At the HSE03 level, Pt2NiCoZr4 [Pm, no. 6] shows a theoretical energy gap of 0.00 eV.
According to vdW-DF2, a sheet of Ga2SeS [Imm2] (1 layer) (remark: doubtful) has a hole effective mass (harmonic mean over directions) of 2.915 m₀.
According to hybrid DFT (HSE06), Cr substituting for Ta in GdTaO4 [P2/c] (1 in 4) (remark: doubtful) has a theoretical maximum gap around the Fermi energy of 2.413 eV.
At the r²SCAN+SOC level, the (100) face of AlAg3La [I4mm, no. 107] (film 6.4 angstroms in thickness) (remark: doubtful: it includes the strain energy of another functional's geometry) shows a surface energy per unit area of 1.02 J m⁻².
According to hybrid DFT (HSE06), TaAu3Se4 [P-43m, no. 215] has a V/N of 28.6 Å3/atom.
At the HSEsol level, the (100) face of ordered Cd0.2Zn0.8Se0.2Te0.8 [Imm2, no. 44] (film 4.3 angstroms in thickness) shows a theoretical lowest direct band-gap energy E_dir of 3.088 eV.
According to hybrid DFT (HSE06), a neutral S vacancy (site 2 of 3) in BeZn5S3Se3 [Cm] (36-atom cell) has a theoretical maximum gap around the Fermi energy of 2.688 eV and a theoretical electronic gap between occupied and empty levels of 2.688 eV.
At the HSE12s level, ordered In0.5Al1.5NAs [P3m1, no. 156] shows a theoretical energy gap of 0.00 eV.
According to r²SCAN0, FeTlNa2O4 [P2/m, no. 10] has a theoretical maximum gap around the Fermi energy of 3.835 eV, a theoretical electronic gap between occupied and empty levels of 3.835 eV and a max. atomic spin moment ms of 4.260 μ_B.
According to DFT-LDA, the (100) face of ordered HgSe0.2Te0.8 [I-4, no. 82] (film 15.3 angstroms in thickness) has an ionization energy of 5.29 eV.
According to HSEsol, aluminum at the silicon position (site 3 of 6) in GeSi3C [R3m, no. 160] (1-in-18 replacement) has a D(E) averaged from about 0.4 eV below to about 0.4 eV above EF of 0.082 states/eV per atom.
At the TM level, InIrO4 [I41md, no. 109] shows a D(E) averaged from about 0.4 eV below to about 0.4 eV above EF of 0.565 states/eV per atom.